NaCu4S4 [P-3m1] / r2SCAN meta-GGA / bulk modulus: 66 GPa
Mg3Fe3(AsO4)4 [P21/c] / r²SCAN+U / bulk modulus: 64 GPa
Cu6TaNbTe8 [P-4m2] / r2SCAN meta-GGA / bulk modulus: 34 GPa
La2AgIn8 [P4/mmm] / r2SCAN meta-GGA / bulk modulus: 56 GPa